Simulation summary

formula	method	remark	result
isolated Ru adatom on Ta(110) whose top layer contains Ga at a fraction of 1/4	GGA-PBEsol	not checked against measurements; the added element's arrangement is assumed	hopping barrier along the easiest diffusion direction 1.216 eV; activation energy for adatom exchange with a surface atom 0.824 eV
a single Ru adatom on Cu(100) with Ta in a quarter of its top layer	RPBE	not checked against measurements; the adatom is metastable, as it's lower once it enters or rearranges the surface; it may sink or react before it hops; the adatom is partly embedded, or the surface buckles under it; the added element's arrangement is assumed	hopping barrier along the easiest diffusion direction 0.605 eV; activation energy for adatom exchange with a surface atom 0.417 eV
isolated Ir_ad on Ru(0001) (biaxial tension, ε = 1.5%)	r2SCAN+rVV10	not checked against measurements	hopping barrier along the easiest diffusion direction 0.609 eV
a single Co adatom on Mo(100)	RPBE	the same calculation in r2SCAN+rVV10 missed its lab check on barriers; the program warned about an electronic state; functionals disagree on its spin	hopping barrier along the easiest diffusion direction 0.960 eV; activation energy for adatom hopping in the second easiest direction 1.014 eV; activation energy for adatom exchange with a surface atom 1.018 eV
isolated Cu adatom on W(110) with 0.25 ML of Cu substituted into the surface layer	RPBE	not checked against measurements; the added element's arrangement is assumed	hopping barrier along the easiest diffusion direction 0.381 eV; activation energy for adatom exchange with a surface atom 0.655 eV